A Ga atom (bonded to 5 O at 1.90 to 2.03 Å) in amorphous Ga2O3 (defect-free, quenched sample 6) was studied in r²SCAN (remark: such values missed their lab check; a learned potential made the glass), where its quadrupole coupling C_Q of ⁷¹Ga equals 15.6 MHz and its field-gradient asymmetry η equals 0.62.
Within rev-vdW-DF2, H penetration into Mo(100) (1.3 × 10¹⁴ H atoms/cm², from the preferred adsorption site to the preferred site up to 2.15 Å below the surface) (remark: this method missed its lab check) is found to have an overall barrier (without zero-point energy) of 1.33 eV.
An O atom (bonded to 4 In at 2.07 to 2.34 Å) in amorphous indium gallium zinc oxide with an atomic ratio of In:Ga:Zn = 5:1:3 (defect-free quenched configuration #5) was studied in r²SCAN (remark: such values missed their lab check; a learned potential made the glass), where its quadrupole coupling C_Q of ¹⁷O equals 3.71 MHz and its field-gradient asymmetry η equals 0.44.
Within HSE06 on r²SCAN+rVV10 geometries, AlN:Ca,Hf (16.7 and 16.7 cat%, respectively), layered hexagonal structure with the layers fixed flat (epitaxially strained to the (0001) plane of the wurtzite phase at +2% biaxial strain, single Al32Ca8Hf8N48 SQS) (remark: not checked against measurements) is found to have an energy relative to the wurtzite film of 203.8 meV per formula unit.
Within r²SCAN+rVV10, polar orthorhombic (Pca21) HfO2 with Y on 6.25% of the cation sites and W on 3.12% of the cation sites (stress-free, one quasi-random Hf29Y2WO64 cell, uniform polarization reversal through the tetragonal structure) is found to have a mean travel of the anions relative to the cations of 0.567 Å and an effective charge of an anion over its travel of -1.95 e.
Within HSE06 ΔSCF, a Hf atom (bonded to 6 O at 1.99 to 2.23 Å; 5.5 Å from the defect's centre; 1.0 Å into the amorphous HfO2 from the interface) at a Ga vacancy with added 2 H (charge -1; 4.0 Å into the amorphous InGaZnO4 from the interface) in a stack of amorphous HfO2 on amorphous InGaZnO4 (remark: atoms' shifts narrowly missed their lab check; one small model of the interface; includes a wider rearrangement of the stack; the passivant doesn't stay bonded at the defect; the frozen core made Hf's shifts 21% too large in test molecules) is found to have a core-level Hf 4f binding-energy shift (relative to the mean line inside the amorphous HfO2 without the defect) of -0.31 eV.
The Te_Se defect in GeAsSe (#52) (best-case growth conditions for incorporation, μ_Te = 0 eV and μ_Se = -0.45 eV with the elemental standard states as zero) was studied in r²SCAN+rVV10 with HSE06 band edges (remark: not checked against measurements), where its formation energy with Fermi level at valence band top (charge +2) equals 0.56 eV, its formation energy with Fermi level at valence band top (charge 0) equals 0.09 eV and its formation energy with Fermi level in mid gap equals 0.09 eV.
Al-site Be at the 30° Sb-core Shockley partial in AlSb (#216) (Burgers vector 1/6⟨112⟩, line along ⟨110⟩, glide plane (111), core structure: glide set, with its core atoms paired along the line, one defect per 17.5 Å of line) was studied in r²SCAN (remark: this method missed its lab check in Si; includes the potential of a charged line, which depends on the cell), where its binding energy to the dislocation (positive if they attract, Fermi level 0.14 eV above the valence band) equals 0.25 eV and its binding energy to the dislocation (positive if they attract, Fermi level 0.78 eV above the valence band) equals 0.25 eV.
Within CCSD(T)//PBE0-D3(BJ), the gas-phase reaction Ge(OAc)2 → Ge(OAc) + OAc (remark: not checked against measurements; the program warned about an electronic state) is found to have a bond dissociation enthalpy at 298 K of 406.8 kJ/mol.
H_i close to the Ge(001)–Al2O3 boundary (0.2 Å into the Ge from interface 1, the upper (001) face of Ge against Al2O3, bonded to 1 O at charge +1, bonded to 1 Ge at charge -1) was studied in HISS (remark: one site in one model; not converged with the cell's size; its depth differs with its charge; the same calculation in HSE06 missed its lab check), where its effective correlation energy U (charge 0) equals -1.44 eV.
Vacancy-mediated Li diffusion in TaB2 (#191) (substituting for Ta, as a complex with a vacant Ta site) was studied in optB86b-vdW on r²SCAN geometries (remark: the same calculation in r2SCAN missed its lab check), where its activation energy of diffusion at a fixed vacancy concentration equals 6.01 eV.
Within HSE06 on r²SCAN geometries, an O atom (bonded to 2 In and 2 Ga; 3.32 Å from the defect) at interstitial H (charge +1; as a hydroxyl; nearest metals Zn at 2.5 Å, Ga at 2.6 Å, In at 2.6 Å, Ga at 2.8 Å and Ga at 2.8 Å) in amorphous indium gallium zinc oxide with an atomic ratio of In:Ga:Zn = 1:4:1 (remark: such values missed their lab check; a learned potential made the glass; includes a lasting rearrangement of the glass) is found to have a quadrupole coupling C_Q of ¹⁷O of 1.33 MHz.
The F_O-H_i complex in HfZrO4 (#7) (1Hf+2Zr-coordinated O site (mean 2.11 Å), net spin polarization 1 μB in the +1 charge state and 0 μB in the 0 charge state, +1 state taken in its metastable configuration) was studied in DD-r²SCAN (remark: one charge is never the lowest (negative U); the host also self-traps holes; such values missed their lab check), where its vertical emission energy if radiative (hole capture at charge 0) equals 0.65 eV and its vertical photoionization energy (hole release from charge +1) equals 4.33 eV.
The reaction Cd* + 2 F* + 2 CO(g) → Cd vacancy + CdF2(CO)2(g) at a top Cd atom (originally bonded to 7 F) on CdF2(111) (1.50 nm² cell) was studied in HSE06-D3(BJ)//r²SCAN+rVV10 (remark: not checked against measurements), where its overall reaction energy per atom removed equals 3.82 eV.
Within r²SCAN, an O atom (bonded to 3 Ga; 2.23 Å from the defect) at an O vacancy holding one H (charge -1; as H on metal; the missing O was bonded to 1 In and 2 Ga; nearest metals Ga at 1.6 Å, In at 1.7 Å, Ga at 2.2 Å, Ga at 3.3 Å and In at 3.4 Å) in amorphous indium gallium oxide with an atomic In:Ga ratio of 1:5 (remark: not checked against measurements; a learned potential made the glass; metals trap two of the electrons, and in HSE06 such forms are almost never as stable as charge +1; includes a lasting rearrangement of the glass; without the cell's charged background, about 0.2 eV higher per unit of positive charge; with the core hole its sign may differ) is found to have an initial-state O 1s binding-energy shift (relative to its element's mean in the defect-free film) of 0.79 eV and an initial-state O 1s binding-energy shift (relative to the same atom without the defect) of 0.35 eV.
Within LAK on r²SCAN geometries, an In atom (bonded to 5 O; 3.62 Å from the defect) at an O vacancy with one H 4.1 Å away (charge -1; as H on metal; the missing O was bonded to 1 In and 2 Ga; the metals nearest to the vacant site are In at 1.6 Å, In at 1.6 Å, In at 2.9 Å, In at 3.2 Å and Ga at 3.5 Å) in amorphous indium gallium oxide with an atomic In:Ga ratio of 2:1 (remark: such values missed their lab check, which had only other elements; a learned potential made the glass; metals trap two of the electrons, and in HSE06 such forms are almost never as stable as charge +1) is found to have a quadrupole coupling C_Q of ¹¹⁵In of -189 MHz.
The In_Si-Se_Si complex in diamond cubic Si (spin magnetic moments of 0 and 1 μB in charge states +1 and 0, respectively) was studied in DD-r²SCAN (remark: such values missed their lab check), where its relaxation energy (charge +1, from the geometry of charge 0) equals 0.06 eV, its Huang Rhys factor (charge +1, from the geometry of charge 0) equals 3.6, its effective phonon energy (charge +1, along the +1/0 configuration coordinate) equals 16 meV, its relaxation energy (charge 0, from the geometry of charge +1) equals 0.05 eV, its Huang Rhys factor (charge 0, from the geometry of charge +1) equals 3.3 and its effective phonon energy (charge 0, along the +1/0 configuration coordinate) equals 15 meV.
The reaction Si-O + NH3 → Si-NH2 + H-O of one molecule with one Si-O bond in Zn2SiO4 (amorphous) (breaking one 1.65 Å bond picked to give a low-energy product, where the target Si has 4 bonds to O and the outgoing O has 1 to Si and 2 to Zn, the breaking one meeting the others at 119° and 123°) was studied in transition-state theory on r²SCAN+rVV10 (remark: not checked against measurements; a learned potential made the glass; other bonds change too; includes the molecule's move from another atom, where it may react more easily; rough, as the saddle's unstable mode wasn't resolved; no tunnelling or back reaction), where its log10 of the prefactor in s⁻¹ (including the zero-point term, 25 °C) equals 14.0, its log10 of the prefactor in s⁻¹ (including the zero-point term, 400 °C) equals 13.5 and its log10 of the prefactor in s⁻¹ (including the zero-point term, 900 °C) equals 13.4.
SiH2Cl2(a) → SiH2Cl(a) + Cl(a) on Si-terminated Mo3Si(110) predosed to a coverage of 7.4 Br atoms/nm² (in-plane cell area 1.35 nm²) was studied in RPBE//rev-vdW-DF2 (remark: not checked against measurements), where its reaction energy (each species adsorbed separately) equals 2.38 eV.
Within r²SCAN-D4//ωB97X-D3(BJ), the entrance-channel complex of the gas-phase Ta(CH3)3Cl2 + OH → Ta(CH2)(CH3)2Cl2 + H2O abstraction (in the doublet electronic state) (remark: not checked against measurements) is found to have an enthalpy at 298 K relative to the separated reactants of -208.9 kJ/mol.
Within r²SCAN, B on Ge's site next to interstitial Li in diamond-cubic Ge (Fd-3m) (at the measured lattice, charge 0, C3v symmetry, local vibrational mode: the 2nd highest of 4, 2-fold degenerate) (remark: may depend on the cell's size and k-points) is found to have an isotope shift of the harmonic wavenumber (¹⁰B in place of ¹¹B at the defect's B) of 22.1 cm-1.
Within HSE06 on r²SCAN geometries, an In atom (bonded to 5 O; 2.78 Å from the defect) at an O vacancy holding one H (charge -1; as H on metal; the missing O was bonded to 1 In and 2 Ga; nearest metals Ga at 1.5 Å, In at 1.6 Å, Ga at 2.3 Å, Ga at 3.3 Å and In at 3.4 Å) in amorphous indium gallium oxide with an atomic In:Ga ratio of 1:2 (remark: such values missed their lab check, which had only other elements; a learned potential made the glass; metals trap two of the electrons, and in HSE06 such forms are almost never as stable as charge +1) is found to have a quadrupole coupling C_Q of ¹¹⁵In of -108 MHz.
The Ni_Al defect in Al4Sb3As (#215) (ordered alloy) was studied in HSE06 (remark: this method missed its lab check), where its highest stable charge equals 0.00 e.
The Ge_Si-Hf_Si complex in β-Si3N4 (spin-polarized, total moment 1 μB at charge state -1 and 0 μB at charge state -2, not the lowest-energy structure but a metastable one at charge state -1) was studied in HSE06 (remark: it has rearranged away from the named sites; one charge is never the lowest (negative U); one vibration describes it poorly; such values missed their lab check), where its Huang Rhys factor (charge -1, from the geometry of charge -2) equals 59, its effective phonon energy (charge -1, along the -1/-2 configuration coordinate) equals 22 meV, its Huang Rhys factor (charge -2, from the geometry of charge -1) equals 67, its effective phonon energy (charge -2, along the -1/-2 configuration coordinate) equals 18 meV, its emission width at 0 K (electron capture at charge -1) equals 0.40 eV and its emission width at 0 K (hole capture at charge -2) equals 0.40 eV.
Within PBE0-D3(BJ)//ωB97X-D3(BJ), the reaction of SiHI(CH3)2 with HI to form SiHI2CH3 and CH4 in the gas phase (remark: the same calculation in ωB97M-V missed its lab check on activation energies) is found to have an activation enthalpy at 298 K (from separated reactants, singlet path) of 134.0 kJ/mol.
Within r²SCAN, the Cl_O-La_Al complex in alpha-Al2O3 (charge +1, atom: Al with 5 O at 1.78 to 2.01 Å and 1 Cl at 2.14 Å, 2.1 Å from the defect) is found to have a Bader charge of Al (ground state) of 2.49 e and a change in the Bader charge of Al (from the perfect crystal) of -0.02 e.
the gas-phase addition W((CH3)3CN)2(N(CH3)2)2 + HCl → W((CH3)3CNH)((CH3)3CN)(N(CH3)2)2Cl was studied in transition-state theory with Eckart tunneling on ωB97M-V//ωB97X-D3(BJ) (remark: not checked against measurements; overstated, as the saddle lies below the reactants; may be far slower at low pressure), where its log10 of the rate constant in cm³ molecule⁻¹ s⁻¹ (100 °C, high-pressure limit) equals -10.2, its log10 of the rate constant in cm³ molecule⁻¹ s⁻¹ (200 °C, high-pressure limit) equals -10.9, its log10 of the rate constant in cm³ molecule⁻¹ s⁻¹ (300 °C, high-pressure limit) equals -11.4 and its log10 of the rate constant in cm³ molecule⁻¹ s⁻¹ (400 °C, high-pressure limit) equals -11.7.
Within HSE06, interstitial H in amorphous InGaZnO4 of low density (5.53 g/cm³) (168-atom sample no. 3, Fermi level at the conduction band minimum, against ½H2) (remark: a learned potential made the glass; the activation energy is too high, to judge by measurements) is found to have a lowest formation energy plus long-range migration barrier (charge +1) of 0.30 eV.
Within HSE06, Al on Si's site next to Be on Si's site in 4H-SiC (P63mc) (4H polytype, charge -1, spin 1, on the hexagonal site of Si and the hexagonal site of Si, about C1 symmetry, nucleus: C with 3 Si at 1.85 to 1.87 Å and 1 Al at 2.01 Å, 5.46 Å from the atom with the most spin) (remark: the ground state is unsure) is found to have an isotropic ¹³C hyperfine coupling a of 7.31 MHz, an axial ¹³C hyperfine coupling b (A∥ = a + 2b) of 5.74 MHz, a net spin on the atom (in its Voronoi cell) of 0.108 electrons, a net s spin on the atom (in its PAW sphere) of 0.004 electrons and a net p spin on the atom (in its PAW sphere) of 0.065 electrons.
Within r²SCAN+rVV10, an isolated slab with 6 metal-atom layers built from bulk ferroelectric Pca21 ZrO2 in the (010) orientation (polar axis c, 2×1 cell, bare, doped with 1 Al for Zr and 1 interstitial H per 54 Å² cell, dopants in the middle layers) (remark: not checked against measurements) is found to have a mean change on doping in the bond vectors of cation layer 1 (counted from the surface, mean of both faces) of 0.14 Å, a mean change on doping in the bond vectors of cation layer 2 (counted from the surface, mean of both faces) of 0.29 Å and a mean change on doping in the bond vectors of cation layer 3 (counted from the surface, mean of both faces) of 0.42 Å.
Within r²SCAN+rVV10, an α-In2Se3-type Al2Se3 monolayer (AbCaB stacking with sixfold metals and central anion centred, polar-form lattice) (remark: not checked against measurements) is found to have an energy relative to the polar form of 288.39 meV per 5-atom cell.
The reaction HfCl4 → HfCl3* + Cl* (dissociative adsorption) on clean monoclinic WO3(001) (A = 1.08 nm² per surface cell) was studied in transition-state theory on HSE06-D3(BJ)//r²SCAN+rVV10 (remark: r2SCAN+rVV10 missed its lab check on barriers; the saddle may be that of another motion; this method's largest rise lies between other states), where its log10 of the rate constant of crossing the barrier in s⁻¹ (from the adsorbed state, 100 °C) equals 6.2, its log10 of the rate constant of crossing the barrier in s⁻¹ (from the adsorbed state, 200 °C) equals 7.4, its log10 of the rate constant of crossing the barrier in s⁻¹ (from the adsorbed state, 300 °C) equals 8.3 and its log10 of the rate constant of crossing the barrier in s⁻¹ (from the adsorbed state, 400 °C) equals 8.8.